Ca-Ni-Cu-Ga compound Ca$_2$Ni$_3$CuGa$_4$ (P$\bar{4}$m2, no. 115), neutral Cu-on-Ni antisite defect (5-fold site), 30-site supercell, all Δμ = 0 relative to the elemental phases by hybrid DFT (HSE06) (remark: doubtful: it includes the strain energy of another functional's geometry) => defect formation energy 0.43 eV
Ta-Nb-Pt compound Ta$_4$NbPt (Amm2, no. 38) by MACE-MPA-0 (machine-learned potential) => bulk modulus 224 GPa
LaPtGeSi (P21/m) by DFT (PBEsol) (remark: doubtful: it relaxed to a cell whose proportions differ from the given one's by over 8%) => energy of formation -1.08 eV/atom
Ba-Pd-In compound BaPdIn (C2/m, no. 12) by PET-OMat-S (machine-learned potential) => lowest optical phonon at the zone centre (negative if imaginary) 44.61 cm⁻¹